According to r2SCAN, Rh5Al2As [Pbam] has a rigidity modulus of 86 GPa and a modulus of elasticity in tension of 228 GPa.
According to r2SCAN, fluorite ZrO₂ has a rigidity modulus of 116 GPa and a modulus of elasticity in tension of 302 GPa. Experiment gives ZrO2 (Fm-3m) a Young's modulus of 200 GPa (cubic, ceramic, 293 K). Experiment gives ZrO2 (monoclinic, P21/c) a shear modulus of 97 GPa (polycrystal, extrapolated to zero porosity).